Computed values

Fe2Pd8Bi [C2/m, No. 12] | r2SCAN meta-GGA | number of 6p electrons per bismuth atom in filled states: 3.1 | barycentre of the filled part of the Bi 6p band referenced to the Fermi energy: -4.29 eV
RhV4S8 [P-1, No. 2] | r2SCAN meta-GGA | formation energy: -1.1 eV/atom
YFe2B6 [Immm] | r2SCAN meta-GGA | K0: 213 GPa
KFe2I8 [C2/m] | HSE06 hybrid DFT | maximum absolute site-projected moment within Fe spheres: 3.83 μB | maximum absolute site-projected moment within I spheres: 0.12 μB
Ra3MnTa2O9 [P-3m1, No. 164] | r2SCAN+U shifted to the HSE06 gap | static refractive index n(0): 2.08 | ion-clamped dielectric constant: 4.31 | refractive index at a wavelength of 589 nm: 2.12 | Δn(λ → ∞): 0.017 | birefringence at 589 nm: 0.018 | Abbe no.: 35
FeNiPt [Amm2, No. 38] | r2SCAN meta-GGA | elastic constant C11: 284 GPa | elastic constant C12: 187 GPa | elastic constant C13: 168 GPa | elastic constant C22: 283 GPa | elastic constant C23: 182 GPa | elastic constant C33: 274 GPa
Ba5GaIr2O11 [Pnma] | r2SCAN meta-GGA | magnetic moment per atom: 0.0 μ_B/atom
Ho2Mo3Si4 [P2_1/c, No. 14] | r2SCAN meta-GGA | formation energy: -0.7 eV/atom
Tl4SeS2 [Cmcm, No. 63] | r2SCAN+rVV10 | wavelength at the reflectance minimum: 500 nm | R at the reflectance dip: 30 %
RbWAsO6 [P312] | r2SCAN meta-GGA | mh (∥ ab): 11 m0 | hole effective mass along [001]: 7.0 m0
Tl2AgBr2Cl2 [Pmm2, No. 25] | r2SCAN+rVV10 | minimum Ag–Cl interatomic distance: 2.46 Å | minimum Ag–Br interatomic distance: 2.56 Å | minimum Tl–Cl interatomic distance: 3.24 Å
GdI2Cl [C2/m, No. 12] | r2SCAN+rVV10 | conduction-band density-of-states effective mass: 40 m0 | NC (300 K): 6.4e+21 cm^-3 | energy difference from the first conduction band to the next with the same spin: 0.02 eV | effective mass of a hole (m*h): 1.3 m0 | effective mass of holes within the layers: 1.6 m0 | hole DOS effective mass: 1.4 m0
MoPd6Ag [P4/mmm, No. 123] | r2SCAN meta-GGA | electric field gradient Vzz at Mo: 1.24 ×10²¹ V/m² | ηQ(Mo): 0.00 | modulus of the molybdenum nuclear quadrupole coupling e²Qq/h: 0.662 MHz | highest Mo NQR frequency: 0.199 MHz | electric field gradient Vzz at Ag: 2.47 ×10²¹ V/m² | ηQ(Ag): 0.00
ScMoO4 [Pbcn, No. 60] | HSE06 hybrid DFT | calculated direct band gap: 1.53 eV
LaZrIr2Al [I-4m2, No. 119] | r2SCAN meta-GGA | elastic constant C11: 152 GPa | elastic constant C12: 129 GPa | elastic constant C13: 116 GPa | elastic constant C33: 192 GPa | elastic constant C44: 1.9 GPa | elastic constant C66: 42.9 GPa
Ca2NbVO6 [P2_1/c, No. 14] | r2SCAN+U shifted to the HSE06 gap | principal refractive index at 589 nm (23° from a): 2.29 | refractive index at 589 nm in a direction 25° from the b axis: 2.36 | index of refraction at 589 nm for light polarized 48° from the c-axis: 2.38
HfTiCo2Ir2Ga2 [P-4m2, No. 115] | r2SCAN meta-GGA | density of states at the Fermi energy including spin-orbit interaction: 0.29 per eV per atom
C10H18BaN2O18 [C2/m] | r2SCAN+rVV10 | cell volume per atom: 9 Å³/atom
Ba2CaFeV2F14 [C2/c, No. 15] | r2SCAN+U | Fe atomic magnetic moment μ(Fe): 3.42 μB | V atomic magnetic moment μ(V): -1.51 μB
KPO2NH [R-3, No. 148] | r2SCAN + spin-orbit coupling | energy separation of the spin-split valence bands: 0.00 meV | valence-band linear Rashba/Dresselhaus spin-splitting coefficient: 0.00 eV Å | spin splitting of the conduction band: 0.00 meV | conduction-band spin-splitting coefficient α: 0.00 eV Å
K2Te2O7 [Imma, No. 74] | r2SCAN meta-GGA | cell volume per atom: 14 Å³/atom
Ti5Pd4Cu [Pmmm, No. 47] | r2SCAN meta-GGA | mean Bader effective charge QB of Ti: 1.21 e | mean Bader effective charge QB of Pd: -1.27 e | mean Bader effective charge QB of Cu: -0.94 e
KPb2UBr8 [P2/m, No. 10] | r2SCAN+U | net magnetization: 0.076 T
monoclinic sodium yttrium chloride | r2SCAN+rVV10 | bulk/shear modulus ratio: 2.10 | longitudinal speed of sound: 4.01 km s⁻¹ | transverse speed of sound: 2.16 km s⁻¹ | average acoustic velocity: 2.42 km s⁻¹ | θD: 248 K | minimum lattice thermal conductivity: 0.55 W/(m·K)
La2RhGe3 [Pmm2, No. 25] | r2SCAN meta-GGA | electric field gradient Vzz at Rh: 11.7 ×10²¹ V/m² | ηQ(Rh): 0.14
YNi4Rh2 [I4/mmm] | r2SCAN meta-GGA | mean atoms-in-molecules (AIM) basin volume for Y: 13.6 Å³ | mean atoms-in-molecules (AIM) basin volume for Ni: 12.5 Å³ | mean atoms-in-molecules (AIM) basin volume for Rh: 16.0 Å³
Ti2MnFe3 [P6_3/mmc, No. 194] | r2SCAN meta-GGA | magnetic moment per atom: 1.2 μ_B/atom
Mg2NiSn2 [I4_1/amd, No. 141] | r2SCAN meta-GGA | mean atoms-in-molecules (AIM) basin volume for Mg: 7.3 Å³ | mean atoms-in-molecules (AIM) basin volume for Ni: 20.1 Å³ | mean atoms-in-molecules (AIM) basin volume for Sn: 35.0 Å³
La2Ni5Cu5 [Pmmm] | r2SCAN meta-GGA (remark: metallic, and in good metals electrons carry most of the heat) | bulk/shear modulus ratio: 2.36 | longitudinal speed of sound: 4.89 km s⁻¹ | transverse speed of sound: 2.55 km s⁻¹ | average acoustic velocity: 2.85 km s⁻¹ | θD: 347 K | minimum lattice thermal conductivity: 0.93 W/(m·K)
Cs2PbIBrCl2 [I4mm, No. 107] | r2SCAN+rVV10 | cell volume per atom: 42 Å³/atom
Mg2Pt3Al5 [Cmc21] | r2SCAN meta-GGA | mean Bader effective charge QB of Mg: 1.62 e | mean Bader effective charge QB of Pt: -3.90 e | mean Bader effective charge QB of Al: 1.69 e
NdCo4B [P6/mmm, No. 191] | r2SCAN meta-GGA | unscreened free-carrier plasma energy ħω_p: 3.11 eV | lowest of the three principal unscreened plasma energies: 2.69 eV | lowest plasmon excitation energy: 14.85 eV | plasmonic quality factor −ε1/ε2 at 633 nm: 0.14 | percentage of solar radiation absorbed by an opaque slab: 39 % | luminous transmittance T_lum for a 10 nm thin film: 21 %